First-principles data

With PBE+D3(BJ), we obtain for ZrSn$_4$S$_{10}$ (P-3m1, #164) (+1.6% biaxial strain parallel to (0001)) a volume per atom of 22.8 A^3/atom.

Calculations on PbAl2TiO6 (R32) (at 6 GPa) with DFT (PBE) (remark: doubtful) yield an electron effective mass m* of 2.35 m₀.

With SevenNet-0+D3(BJ) (machine-learned potential), we obtain for InCu$_7$O$_4$ (P2/m, #10) (remark: doubtful: it relaxed to a cell whose proportions differ from the given one's by over 8%; without LO-TO splitting) a top zone-centre optical mode of 727 cm⁻¹.

With r2SCAN meta-GGA, we obtain for Ir$_2$Ni (P-3m1, #164) a volume per atom of 13.2 A^3/atom.

Calculations on KScZr$_2$O$_6$ (Amm2, #38) with PBE0 yield a computed electronic band gap of 5.89 eV.

With MACE-MPA-0 (machine-learned potential), we obtain for Ta$_2$W$_2$CN$_3$ (P3m1, #156) a C11 of 320.4 GPa, a C12 of 332.9 GPa, a C13 of 212.6 GPa, a C33 of 371.7 GPa and a C44 of 43.70 GPa.

With GFN1-xTB (tight binding), we obtain for GeSi$_2$N$_4$ (P2$_1$/m, #11) (-0.8% biaxial strain parallel to (001)) a volume per atom of 11.7 A^3/atom.

Calculations on Ga$_3$AsSb$_2$ (P3m1, #156) with PET-MAD-S 1.6 (machine-learned potential) yield an E$_f$ of -0.28 eV atom⁻¹.

Calculations on BaSrHfSnO6 (Pmmm) (+1.6% uniaxial strain along [010], other dimensions held) with r2SCAN meta-GGA yield an average nearest-neighbor distance of 2.235 Å, a shortest center-to-vertex distance in the O coordination polyhedron of 2.066 Å and a distance from O to its farthest first-shell neighbor of 2.082 Å.

With DFT (PBE), we obtain for AlBN2 (R3m) (remark: doubtful) a m$_h$* (harmonic average over directions) of 0.684 m₀.

Calculations on ordered In$_{0.5}$Al$_{0.5}$Sb (I-42d, #122) (+1% biaxial strain parallel to (001)) with PBE+D4 yield a computed minimum direct band gap of 0.447 eV.

Calculations on rock-salt TiN (Fm-3m, #225) (uniaxial strain ε = -0.75% along [111]) with MEAM (force field) yield a frequency of the lowest Γ-point optical mode (negative values denote imaginary frequencies) of 546.8 cm⁻¹.

Calculations on BiSbSeTe$_2$ (Cm, #8) (+1% biaxial strain parallel to (001)) with PET-MAD-S 1.6+D3(BJ) (machine-learned potential) yield an E(ε) − E(0) of 0.832 meV atom⁻¹ and an average in-plane stress (tensile positive) of 0.400 GPa.

With mBJ, we obtain for ordered Sn$_{0.25}$Ge$_{0.5}$Si$_{0.25}$O$_2$ (Imm2, #44) an electron effective mass m* of 0.32 m₀.

Calculations on GeSi3C4 (Cm) with DFT (PBEsol) yield a shortest center-to-vertex distance in the Si coordination polyhedron of 1.873 Å and a distance from Si to its farthest first-shell neighbor of 1.923 Å.

With r2SCAN meta-GGA, we obtain for TiTa2W3 (P2/m) (+2.4% biaxial strain in the (100) plane) a volume per atom of 17.0 A^3/atom.

With DFT (PBE), we obtain for LiZnBiS$_4$ (I-4, #82) (under 0.5 GPa) a volume per atom of 24.6 A^3/atom.

With revTPSS, we obtain for Mg2AsI (R3m) (at 2 GPa) a computed electronic band gap of 1.09 eV.

With rVV10, we obtain for OsIrSe4 (P2/m) a volume per atom of 21.2 A^3/atom.

With DFT (PBEsol), we obtain for MoFeNi$_2$P$_2$ (Amm2, #38) (+2% (001) biaxial strain, out-of-plane dimension fixed) an average nearest-neighbor distance of 2.261 Å, a shortest center-to-vertex distance in the Fe coordination polyhedron of 2.274 Å and a distance from Fe to its farthest first-shell neighbor of 2.764 Å.

With DFT (PBE), we obtain for Ni$_4$GeS$_8$ (F-43m, #216) an E$_f$ of -0.23 eV atom⁻¹.

Calculations on ScYN2 (P4/mmm) with DFT (PBEsol) yield a volumetric mass density of 5.232 g/cm^3, an average nearest-neighbor distance of 2.337 Å, a lattice parameter along the a axis of 3.315 Å, a lattice constant c of 4.675 Å and a mean distance d$_{avg}$ of the 6 nearest atoms from the Sc site of 2.342 Å.

Calculations on Cu$_2$O (Cmcm, #63) with DFT (PBE) yield an E$_f$ of -0.30 eV atom⁻¹. Experimentally, Cu2O (cubic, Pn-3m) has a formation enthalpy of -166.7 kJ/mol, or -0.5759 eV/atom (298 K).

With DFT (PBEsol), we obtain for MgCuAl$_4$O$_8$ (F-43m, #216) (uniaxial strain ε = -1% along [001]) a total magnetic moment per atom of 0.07 Bohr magnetons per atom.